Simulation summary

Cs2Ca2PAs (P4mm) was studied in DFT-r2SCAN, where its lattice constant a equals 5.132 Å, its lattice constant c equals 8.201 Å, its density equals 3.474 g/cm³, its mean distance to the nearest neighbour equals 3.185 Å and its mean distance from P to its 4 nearest neighbours equals 2.907 Å. Within MS-PBEl, ScNaF4 (P4/mmm) (remark: doubtful) is found to have a hole mass (harmonic mean over directions) of 2.344 m_e. Zr3Ti3Ge2As (P-62m) (+1% biaxial strain in the (0001) plane) was studied in DFT-r2SCAN, where its density of states within about 0.2 eV of the Fermi level equals 0.359 states/eV per atom, its energy relative to the unstrained cell equals 2.181 meV/atom and its mean in-plane stress, positive in tension equals 2.161 GPa. Within BLYP+U, Hg5S3Te2 (Imm2) is found to have a calculated band gap of 0.00 eV. Within PET-MAD-S 1.6 (machine-learned potential), YLuF2Cl4 (C2) is found to have a formation energy of -3.21 eV per atom. Al3GaP2Sb2 (C2) was studied in DFT-HSE06, where its formation energy equals -0.44 eV per atom. Within DFT-r2SCAN, strontium peroxide (SrO2) (Cmcm) (+0.75% uniaxial strain parallel to [001]) is found to have a longest distance from O to its first shell of neighbours of 1.496 Å and a mean transverse strain of -0.188 %. Ga2AlBSb4 (P3m1) (+2% biaxial strain parallel to (0001), zero out-of-plane strain) was studied in DFT-HSE06, where its calculated band gap equals 0.00 eV.